First-principles data

At the r2SCAN+rVV10 level, a (001)-oriented tetragonal BaTiO3 film (P4mm) sandwiched between shorted oxygen-terminated RuO2(110) electrodes (11 cation planes thick, ending in TiO2, rutile RuO2 strained to fit the film, abrupt single-domain model, polarity named as it started, at the interface that the polarization points away from) (remark: not checked against measurements; the film didn't stay uniform, so its phase and any polarization are only the starting ones) shows a 2D density of Ti(film)···O(electrode) close contacts of 5.1 per nm², a min. contact length (film Ti to electrode O) of 1.86 Å, a mean contact distance between the film's titanium and the electrode's oxygen atoms of 2.05 Å, a 2D density of O(film)···Ru(electrode) close contacts of 5.1 per nm², a min. contact length (film O to electrode Ru) of 1.94 Å and a mean contact distance between the film's oxygen and the electrode's ruthenium atoms of 1.97 Å.